First-principles data

- rutile-type zirconium oxide in P4_2/mnm, no. 136: r2SCAN theoretical density 5.302 g/cm^3, mean distance to the closest neighbouring atom 2.105 Å, unit-cell edge length a 4.868 Å, c 3.257 Å, minimum distance from Zr to any other atom 2.105 Å; vs measured: ZrO2 (monoclinic, P21/c): density = 5.89 g/cm³ (298 K)
- CdSnN2 in R3m: PBE theoretical density 6.596 g/cm^3, mean distance to the closest neighbouring atom 2.108 Å, unit-cell edge length a 3.562 Å, c 17.82 Å, mean first-shell distance ⟨R⟩ for the Sn site 2.014 Å